Computed values

1. Rh(CH2CHCH2)(CO)2 adsorbed on Si-terminated MnP-type RhSi(011) (axes b < a < c) precovered with 3.8 N(CH3)2 per nm², slab area 1.58 × 10⁻¹⁴ cm² per cell: rev-vdW-DF2 shortest bond from adsorbate Rh to surface Si 2.42 Å, shortest bond from adsorbate Rh to surface Rh 2.73 Å, shortest bond from adsorbate C to surface Si 1.92 Å, shortest bond from adsorbate C to surface Rh 2.04 Å, longest Rh-C bond length within the adsorbate 2.32 Å, longest C-C bond length within the adsorbate 1.49 Å